DFT results

Calculations on C₆H₄F₈N₂O₆ [No. 2] with r2SCAN+D3(BJ) (remark: doubtful) yield a directional harmonic mean hole mass ⟨1/m_h*⟩⁻¹ of 5.759 mₑ.

Calculations on MgCd₂Sn₂S₅ [No. 166] with r²SCAN yield a directional harmonic mean hole mass ⟨1/m_h*⟩⁻¹ of 0.457 mₑ, an isotropic shear modulus μ (Hill approximation) of 32.29 GPa, an E_VRH of 84.14 GPa, a second-order elastic constant C11 of 111.7 GPa and a second-order elastic constant C12 of 49.36 GPa.

With optB88-vdW, we obtain for C10H9N3 [P-1] (remark: doubtful) a directional harmonic mean hole mass ⟨1/m_h*⟩⁻¹ of 4.795 mₑ.

With HSE06+D3(BJ), we obtain for C₁₀H₁₀I₄N₂Pt [No. 12] (remark: doubtful) a directional harmonic mean hole mass ⟨1/m_h*⟩⁻¹ of 1.281 mₑ.

Calculations on CaHfPb₂O₆ [No. 99] with PBEsol (remark: doubtful) yield a directional harmonic mean hole mass ⟨1/m_h*⟩⁻¹ of 1.879 mₑ.

Calculations on WS₃ (tungsten(VI) sulfide) [No. 60] (pressurized to 1.5 GPa) with TM yield a directional harmonic mean hole mass ⟨1/m_h*⟩⁻¹ of 1.126 mₑ.

With r²SCAN, we obtain for RbKZnTe [No. 216] a directional harmonic mean hole mass ⟨1/m_h*⟩⁻¹ of 0.590 mₑ, an isotropic shear modulus μ (Hill approximation) of 8.63 GPa, an E_VRH of 21.71 GPa, a second-order elastic constant C11 of 22.91 GPa and a second-order elastic constant C12 of 10.97 GPa.

Calculations on monoclinic tetrabromomethane (pressurized to 4 GPa) with rVV10 yield a directional harmonic mean hole mass ⟨1/m_h*⟩⁻¹ of 3.249 mₑ.

Calculations on C₆N₆O₃ [No. 4] (biaxial ε_∥ = +2.25%, (001) plane) with HSE06+D3(BJ) (remark: doubtful) yield a directional harmonic mean hole mass ⟨1/m_h*⟩⁻¹ of 4.543 mₑ.

With r²SCAN, we obtain for Ca₃HfTiO₇ [No. 107] a directional harmonic mean hole mass ⟨1/m_h*⟩⁻¹ of 1.355 mₑ.

With PBEsol, we obtain for Pb₃CdS₄ [No. 166] (lattice parameters set to Pb₃CdSe₄ values) a directional harmonic mean hole mass ⟨1/m_h*⟩⁻¹ of 0.334 mₑ, a second-order elastic constant C11 of 42.06 GPa, a second-order elastic constant C12 of 51.38 GPa, a second-order elastic constant C13 of 24.60 GPa and a second-order elastic constant C33 of 68.41 GPa.

With optB86b-vdW, we obtain for Nb2Re2S7Te [Pm] a directional harmonic mean hole mass ⟨1/m_h*⟩⁻¹ of 1.262 mₑ.

Calculations on Sc6MoO12 [R-3] with r²SCAN (remark: doubtful) yield a directional harmonic mean hole mass ⟨1/m_h*⟩⁻¹ of 1.133 mₑ.

Calculations on BaIn2O4 [I4/mmm] with LDA yield a directional harmonic mean hole mass ⟨1/m_h*⟩⁻¹ of 1.377 mₑ.

Calculations on Pb₄SnS₄Te [No. 107] with MS0 yield a directional harmonic mean hole mass ⟨1/m_h*⟩⁻¹ of 0.314 mₑ.

Calculations on SnGe₂Si₃N₈ [No. 6] with SCAN yield a directional harmonic mean hole mass ⟨1/m_h*⟩⁻¹ of 1.373 mₑ.